Compound & Case & Method & Remark & Reactive adsorption energy from the gas (negative if exothermic) [eV] \\
\hline
SiHMe3 adsorbed on bare wurtzite ZnO(10-10) & coverage 0.75 per nm², reacted: split into SiC3H9 (on O) and H (on Zn), 1 Si-H bond opened & RPBE-D3//r2SCAN+rVV10 & not checked against measurements; other products may be lower & -1.72 \\